DFT results

formula & space group & system & functional & remark & result \\
\hline
reaction NiCl2* + SiH3* → NiCl* + SiH3Cl* on Ni/Si-terminated NiSi(010) (axes b < a < c) & - & - & r2SCAN+rVV10//rev-vdW-DF2 & the same calculation in rev-vdW-DF2 missed its lab check; a pose with a barely broken bond is lower & transition-state energy relative to the separately adsorbed reactants 0.34 eV \\
gas-phase conversion of SnCl4 to Sn(OOH)Cl3 via protonolysis by H2O2 with release of HCl & - & - & PBE0-D3(BJ)//ωB97X-D3(BJ) & the same calculation in ωB97M-V missed its lab check on activation energies; the saddle lies below the separated products & activation enthalpy at 298 K relative to the separated reactants on the singlet surface 57.8 kJ/mol \\
initially bare Ge(100), with buckled dimers (p(2×2)), after adsorbing 4.7 I per nm² & - & reaction HI(g) → I(surface) + 1/2 H2(g), 1.28 nm² cell & HSE06//r2SCAN+rVV10 & r2SCAN+rVV10 missed its lab check on metals & coverage-averaged reaction energy, 0 → this coverage -1.33 eV \\
α-cristobalite SiO2(101) with 4.9 single silanols per nm² & - & band of the bend of CH bonded to two C and Ru (mixed with the C-C stretch of CH bonded to two C and Ru; the highest in wavenumber of 3 such; 2 modes per cell) at the reacting site before the step O-Ru(EtCp)* + N2H4 → O-Ru(NHNH2)* + EtCpH (earlier: Ru(EtCp)(dmpd) binds at O-H and loses dmpd as Hdmpd; dmpd = 2,4-dimethylpentadienyl), 1.6 nm² cell & rev-vdW-DF2 & such values missed their lab check in r2SCAN+rVV10 & intensity-weighted ⟨ν̃_harm⟩ 1190 cm-1 \\
non-crystalline In–Ga–Zn oxide with [In]:[Ga]:[Zn] = 1:1:4 & - & O atom (bonded to 4 Zn; 2.82 Å from the defect) at an O vacancy (charge 0; the missing O was bonded to 1 In, 1 Ga and 2 Zn; nearest metals Ga at 1.6 Å, Zn at 1.7 Å, In at 2.1 Å, Zn at 2.6 Å and Ga at 3.3 Å) & LAK on r2SCAN geometries & such values missed their lab check; a learned potential made the glass & electric quadrupole coupling constant C_Q of the O-17 nucleus 2.60 MHz \\
SrF2(111) & - & reaction SrBr* + F* + HBr(g) → SrBr2* + HF(g) at a top Sr atom (originally bonded to 7 F), 1.29 nm² cell & rev-vdW-DF2//r2SCAN+rVV10 & not checked against measurements; a state may be metastable & reaction energy of the ligand's uptake -0.06 eV \\
pristine Ni(111) & - & ordered monolayer of the carboxylic acid C12H24O3 (R-COOH → RCOO* + ½ H2, R = 11-hydroxyundecyl), 2-molecule cell, 5.5 molecules/nm² & rev-vdW-DF2 & this kind of calculation missed its lab check; such changes were mostly too negative & work function change upon coating -1.70 eV \\
reaction Al(C2H5)Cl2* → Al(C2H5)Cl* + Cl* on Al-terminated D023-ZrAl3(110) & - & - & harmonic transition-state theory on RPBE//rev-vdW-DF2 & - & log10(kf/s⁻¹) at 200 °C 11.9; log10(kf/s⁻¹) at 300 °C 12.1; log10(kf/s⁻¹) at 400 °C 12.2; log10 of the reverse rate coefficient in s⁻¹ per surface site at 300 °C, for unit coverages of the reacting species 10.6; log10 γ at 300 °C, γ = reaction probability per gas-surface collision 0.0 \\
fluorine interfacial diffusion at the coincidence-lattice interface of Ir(111) against Ta-terminated WC-type TaN(0001) & - & commensurate 16:13 interface supercell, rotated 13.9°, TaN strained 2.7%/2.7% & DFT-r2SCAN & this method missed its lab check; an idealized interface; metastable, as the host can rebuild around the defect & energy change on segregation from the lowest-energy site in bulk Ir (negative if energetically favourable) -4.25 eV \\
gas-phase HfH3Cl···AlH3 adduct formed prior to ligand exchange to HfH4 and AlH2Cl & - & multiplicity = 1 & ωB97X-D3(BJ) & - & r(Hf–Cl) of the scissile bond 2.34 angstrom; Mayer bond order (MBO) of the Hf–Cl bond cleaved during the reaction 1.12; r(Al–H) of the scissile bond 1.67 angstrom; Mayer bond order (MBO) of the Al–H bond cleaved during the reaction 0.58; Hf–H distance (bond formed in the reaction) 2.09 angstrom; Mayer bond order (MBO) of the Hf–H bond created during the reaction 0.37 \\
β-phase ZrF4(-111) & - & reaction Zr* + 4 F* + 2 SiH4(g) → Zr vacancy + ZrH2F2(g) + 2 SiH3F(g) at a top Zr atom (originally bonded to 6 F), 1.80 nm² surface cell & ωB97M-V//r2SCAN+rVV10 & r2SCAN+rVV10 missed its lab check on which materials etch & ΔE_overall per atom removed 4.90 eV \\
magnesium and molybdenum co-doped tetragonal-phase ZrO2 (P42/nmc), at 3.12% and 3.12% of cation sites, respectively & - & fully relaxed, single Zr30MgMoO64 SQS & DFT-r2SCAN & the same calculation in r2SCAN+rVV10 missed its lab check & relative energy with respect to the ferroelectric Pca2_1 phase 10.9 meV per formula unit \\
additional O atom in a-W2N & - & in one cell, highest saddle point of the easiest endless diffusion path, with W neighbours at 1.92, 1.94, 2.19 and 2.23 Å, ZPE neglected & DFT-r2SCAN & not checked against measurements; a site's energy may be too low, if the glass itself settled; a cell of the glass isn't fully settled; the settled glass's own saddles weren't calculated, which makes the barrier unsure; a most stable site has a host atom moved to another place, and a lower one may have been missed; for H in metallic glasses such barriers are mostly above the measured ones; a learned potential made the glass & Ea for diffusion 3.75 eV \\
amorphous InGaZnO4 slab bearing 6.9 OH per square nanometer of surface & - & band of the Ga-O stretch of OH bonded to Ga (the higher in wavenumber of 2 such; one mode per cell) at the reacting site before the step O-H* + WF6 → O-WF5* + HF, cell area 1.2 nm² & DFT-PBEsol & such values missed their lab check in r2SCAN+rVV10; one small patch, and a learned potential made the glass & harmonic wavenumber 669 cm-1 \\
cubic Al2Sc & Fd-3m, no. 227 & randomly located aluminum vacancy defects (V_Al), 5.9 defects per 100 lattice sites, i.e. 9% of the Al sublattice & r2SCAN on PBEsol geometries & - & approx. Sc share of PDOS(EF) 88 %; approx. Al share of PDOS(EF) 12 % \\
MoO(OH)Cl2 adsorbed on tetragonal MoSi2(110) with mixed Mo/Si termination & - & - & rev-vdW-DF2 & - & O-H bond length of the adsorbed species 0.97 angstrom \\
zircon-type ZrSiO4 & - & substitutional La on the Zr site neighboring the H interstitial, charge +2, spin 1, about C1 symmetry, nucleus: O with 1 Si at 1.64 Å and 2 Zr at 2.15 to 2.79 Å, with the most spin & DFT-HSE06 & the defect's images may have set the spin's place & ¹⁷O principal hyperfine coupling constant (smallest in magnitude) 31.3 MHz; ¹⁷O A-tensor eigenvalue of intermediate magnitude 31.9 MHz; ¹⁷O principal hyperfine coupling constant (largest in magnitude) -123 MHz; A_iso^core(¹⁷O) 43.5 MHz \\
van der Waals bilayer of monolayer GaSe-type InS on polar monolayer α-In2Se3-type In2S3 & - & 1×1 InS (GaSe type) cell on 1×1 polar-layer cell, polar layer strained to fit, P pointing away from InS, which is on the polar layer's sixfold side & HSE06 on r2SCAN+rVV10 geometries & not checked against measurements & theoretical bandgap energy 1.27 eV \\
pristine (110) face of RuO2 & - & ordered monolayer of the amine C8H19N (R-NH2 → RNH2*, R = octyl) & optB88-vdW on rev-vdW-DF2 geometries & not checked against measurements; r2SCAN+rVV10's magnetism here may be an artefact; a small difference, which magnifies errors; at one density or more, without spin, though the layer may be magnetic & grafting energy per additional molecule between grafting densities of 2.55 and 3.40 nm⁻² (negative = favourable) -2.1 eV; grafting energy per additional molecule between grafting densities of 3.40 and 5.10 nm⁻² (negative = favourable) -1.2 eV \\
adsorbed SiH3SiH2 on Me-amd-precovered (2.4 nm⁻²) Ru(10-15) & - & 1.69 nm² cell, Me-amd: N,N'-dimethylacetamidinate & r2SCAN+rVV10//rev-vdW-DF2 & the same calculation in rev-vdW-DF2 missed its lab check on clean surfaces; an adsorbate has partly split; an adsorbed state may be short-lived; the clean surface was searched harder than the layer; the clean surface's cell may differ in width & E_ads − E_ads(clean surface), positive if weaker 0.17 eV \\
w-AlN & - & substitutional Zn on the Al site neighboring the H interstitial, net magnetization 0 μB (q = 0), 1 μB (q = -1), metastable geometry for q = 0 & DD-r2SCAN & one charge is never the lowest (negative U) & acceptor ionization energy (−/0) 5.71 eV; trap depth Ec − Et (−/0) 0.93 eV \\
SiH2Cl2* → SiH2Cl* + Cl* step on Si-terminated NiSi2(111) at a PF3 precoverage of 1.7 nm⁻² & - & surface cell area 1.15 nm² & harmonic transition-state theory on RPBE//rev-vdW-DF2 & any barrier to entering the layer is left out; only an estimate, as no saddle converged & log10(reaction probability per collision from the gas) at 300 °C, site blocking by the layer ignored -12.1 \\
monoclinic HfO2 & P21/c & Zr on Hf's site next to interstitial O, charge +1, spin 1/2, about C1 symmetry, nucleus: O with 2 Hf at 2.06 to 2.13 Å, 1 Zr at 2.10 Å and 1 O at 2.20 Å, 2.2 Å from the atom with the most spin & r2SCAN on HSE06 geometries & this charge is never the stable one & ¹⁷O quadrupole coupling constant -2.26 MHz; atomic spin population (Voronoi partitioning) 0.204 electrons \\
bare Mo(110) surface & - & band of the C-H stretch of CH3 bonded to Mo and Si (the lower in wavenumber of 2 such; 2 modes per cell) at the reacting site after the step SiMe3(NMe2) → SiMe3* + NMe2*, cell area 1.1 nm² & rev-vdW-DF2 & the product may have lower forms & mean bond distance of the stretching bonds 1.137 angstrom \\